First-principles data

Formula & Space group & Theory & Remark & Result \\
\hline
Ba3ZrO5 & C2/c & r2SCAN & - & volume 18.1 Å³ per atom \\
SbSeBr & Pnma & HSE06 & - & computed least direct gap 2.16 eV \\
Fe$_{2}$ThC$_{2}$ & I4/mmm & r2SCAN & the magnetic order is undecided & largest atomic moment 0.26 μB; magnetisation 0.00 T; size of the spin polarisation at Fermi level 0.0 %; lead of parallel spins over the best other order -0.4 meV per magnetic atom \\
KBF$_{4}$ & I$\bar{4}$2m & r2SCAN+rVV10 & - & static permittivity 4.3 \\